Computed values

ordered Cd<sub>0.25</sub>Zn<sub>0.75</sub>Se<sub>0.25</sub>Te<sub>0.75</sub> (space group R3m, rhombohedral) by PBEsol (remark: doubtful) → static k value 12
RbLi2InBr5Cl (space group P1) by r2SCAN → atomic volume 32 Å³ per atom
ordered Cs<sub>0.5</sub>Rb<sub>0.5</sub>GeF<sub>3</sub> (space group Pm, monoclinic) by PBEsol (remark: without LO-TO splitting) → highest-frequency Γ mode without LO–TO splitting 540 cm^-1
gallium antimonate (space group P2/c, monoclinic) by HSE06+BSE → RI at 589 nm (incl. excitons) 2.105